| formula | system | functional | remark | ionisation energy [eV] |
|---|---|---|---|---|
| GaS | sheet, two layers, parallel, S over Ga | LDA+SOC | - | 6.1 |
| STeW | 2D sheet, two layers, parallel, S over W | HSE06@PBE | doubtful | 3.4 |
| GeBiSbTe4 | two-dimensional (2D) nanosheet, parallel bilayer, Te-on-Te stacking | r2SCAN+rVV10 | doubtful | 5.4 |
| PbBr$_{2}$ (lead(II) bromide) | 2D sheet, two layers, parallel, Br over Pb | rev-vdW-DF2 | - | 7.1 |